DFT results

| Formula | Space group | System | Theory | Lowest ω_opt(Γ) (< 0 if imaginary) [cm-1] |
|---|---|---|---|---|
| GaMgYZn2 | I-4m2 | on the lattice of MgYZn2Pb | r2SCAN meta-GGA | 65.17 |
| As4Ga3In4P3 | R3m | -1.5% uniaxial strain along [0001] | PET-OMat-S (machine-learned potential) | 28.02 |